Calculated properties

r2SCAN+rVV10 predicts that SnS (P63mc) has a density of 4.773 g/cm³, a mean distance to the nearest neighbour of 2.607 Å, a lattice constant a of 3.910 Å, a lattice constant c of 15.84 Å and a mean distance from the S site to its 3 nearest neighbours of 2.607 Å. Experimentally, SnS (herzenbergite, Pnma) has a density of 5.22 g/cm³.

r2SCAN predicts that orthorhombic Ca2SiSe4 (Ama2) has a density of 3.848 g/cm³, a mean distance to the nearest neighbour of 2.458 Å, a lattice constant a of 9.940 Å, a lattice constant b of 10.30 Å, a lattice constant c of 7.149 Å and a mean distance from Se to its nearest neighbour of 2.280 Å.

r2SCAN gives orthorhombic Ag2CdPbS2Se2 (Fmm2) a density of 5.822 g/cm³, a mean distance to the nearest neighbour of 2.564 Å, a lattice constant a of 8.318 Å, a lattice constant b of 8.535 Å, a lattice constant c of 12.17 Å and a mean distance from the Pb site to its 4 nearest neighbours of 2.617 Å.

r2SCAN predicts that orthorhombic La2ScSi2 (Immm) has a density of 4.883 g/cm³, a mean distance to the nearest neighbour of 2.838 Å, a lattice constant a of 4.329 Å, a lattice constant b of 6.062 Å, a lattice constant c of 9.819 Å and a mean distance from the Si site to its 3 nearest neighbours of 2.701 Å.

r2SCAN gives cubic RbZnSb (F-43m) a density of 4.877 g/cm³, a mean distance to the nearest neighbour of 3.112 Å, a lattice constant a of 7.187 Å and a mean distance from the Rb site to its 4 nearest neighbours of 3.112 Å.

r2SCAN gives B2Al2N3As (Cmm2) a density of 3.870 g/cm³, a mean distance to the nearest neighbour of 1.765 Å, a lattice constant a of 6.056 Å, a lattice constant b of 6.086 Å, a lattice constant c of 4.482 Å and a mean distance from the B site to its 4 nearest neighbours of 1.792 Å.

r2SCAN gives orthorhombic KRb3BrCl3F4 (Amm2) a density of 3.133 g/cm³, a mean distance to the nearest neighbour of 2.442 Å, a lattice constant a of 5.583 Å, a lattice constant b of 5.589 Å, a lattice constant c of 18.95 Å and a mean distance from Cl to its nearest neighbour of 2.137 Å.

r2SCAN predicts that hexagonal Be2Ta (P6/mmm) has a density of 9.694 g/cm³, a mean distance to the nearest neighbour of 2.256 Å, a lattice constant a of 3.632 Å, a lattice constant c of 2.984 Å and a mean distance from the Ta site to its 12 nearest neighbours of 2.573 Å. Experimentally, Be2Ta (Fd-3m) has a density of 8.95 g/cm³ (given as specific gravity).

PBEsol gives RhInSn (Ima2) a density of 9.619 g/cm³, a mean distance to the nearest neighbour of 2.770 Å, a lattice constant a of 5.649 Å, a lattice constant b of 6.410 Å, a lattice constant c of 6.415 Å and a mean distance from Sn to its 15 nearest neighbours of 3.215 Å.

r2SCAN predicts that cubic TiFeCoSi (F-43m) (-0.75% equibiaxial strain in (001)) has a density of 6.959 g/cm³, a mean distance to the nearest neighbour of 2.454 Å, a shortest distance from Ti to its first shell of neighbours of 2.454 Å, a longest distance from Ti to its first shell of neighbours of 2.454 Å and a strain normal to the (001) plane of 0.847 %.

r2SCAN gives monoclinic LaIn2BiTe3S (Pm) a density of 5.919 g/cm³, a mean distance to the nearest neighbour of 3.005 Å, a lattice constant a of 7.676 Å, a lattice constant b of 4.459 Å, a lattice constant c of 8.490 Å and a β of the conventional cell of 106.6 °.

r2SCAN gives tetragonal Ti5Co (P4/mmm) a density of 5.192 g/cm³, a mean distance to the nearest neighbour of 2.718 Å, a lattice constant a of 2.973 Å, a lattice constant c of 10.79 Å and a mean distance from the Co site to its 8 nearest neighbours of 2.581 Å.

r2SCAN predicts that trigonal Zr2O (P-3m1) has a density of 6.824 g/cm³, a mean distance to the nearest neighbour of 2.321 Å, a lattice constant a of 3.275 Å, a lattice constant c of 5.199 Å and a mean distance from the Zr site to its 3 nearest neighbours of 2.321 Å.

r2SCAN predicts that rhombohedral TiNb2GaC3 (R3m) has a density of 6.609 g/cm³, a mean distance to the nearest neighbour of 2.125 Å, a lattice constant a of 3.175 Å, a lattice constant c of 29.31 Å and a mean distance from the Ga site to its 6 nearest neighbours of 2.248 Å.

HSE06 gives triclinic CuHg2As2O8 (P-1) a density of 6.206 g/cm³, a lattice constant a of 5.085 Å and a lattice constant b of 5.522 Å.

r2SCAN gives hexagonal ScCu2Sn3 (P6/mmm) a density of 6.760 g/cm³, a mean distance to the nearest neighbour of 2.822 Å, a lattice constant a of 6.062 Å, a lattice constant c of 4.077 Å and a mean distance from the Sn site to its 8 nearest neighbours of 2.859 Å.